Simulation summary

When cubic Ta₄Ir₄Sn₃Sb (P4̄3m, No. 215) is calculated with DFT-r2SCAN, the magnetic moment is 0.0 μB per atom.
When rhombohedral BiSb₃Te₆ (R3̄m, No. 166) is calculated with optB86b-vdW, the magnetic moment is 0.0 μB per atom.
When trigonal Pt₂SnS₆ (P3̄1m, No. 162) is calculated with r²SCAN+rVV10, the magnetic moment is 0.0 μB per atom.
When monoclinic TlPbTiTaS₆ (P2₁/m, No. 11) is calculated with DFT-r2SCAN, the magnetic moment is 0.0 μB per atom.